Compound, Space group, Case, Functional, Remark, Result
ordered Ge₀.₅Si₂.₅N₄, "Pm, monoclinic", "C substitutional on N (C_N) (site 8 of 8), 1 in every 24 substituted", RPBE+D3, -, calculated widest band gap in the vicinity of the Fermi level 2.995 eV; calculated energy of the lowest unoccupied state relative to the highest occupied state 0.768 eV
SrGa2H2, P-3m1, "neutral Sr vacancy, 40-atom cell", PBEsol, -, "near-Fermi-level density of states (DOS, window half-width ≈ 0.4 eV) 0.147 states/eV per atom"
ordered Rb₄Sn₀.₅Ge₀.₅S₄, "F4̄3m, cubic", -, PBEsol+D3(BJ), doubtful: it includes the strain energy of another functional's geometry, E_form -1.1 eV/atom
SrSi₂ (strontium silicide), -, "(112̄0)-oriented film, thickness ≈ 10 Å, La substituted for the outermost Sr", PBE, -, work function Φ 3.8 eV